compound; symmetry; functional; result
NaNiP3O9; R3; r2SCAN+U; mean atomic spin moment of nickel including its induced spin density 2 μ_B
LuNaFr2Cl6; #225; r2SCAN+rVV10; CBM effective mass 1.50 m₀